Calculated properties

Calculations on a surface W atom (bonded to 10 W, and to C and Ru of the adsorbate; 0.1 Å above the adsorbate-free surface's top heavy atom) beside intact adsorbed RuCp2 on bare W(110) slab (coverage 0.88 per nm²) with RPBE ΔSCF on r2SCAN+rVV10 geometries (remark: its lab check passed, but had no case like this; partly dissociated, with a bond stretched by over 18%) yield a W 4f7/2 core-level binding energy (CLBE, Fermi-level reference, aligned to one measured peak) of 31.32 eV and a W 4f7/2 binding energy shift relative to the substrate peak of -0.07 eV.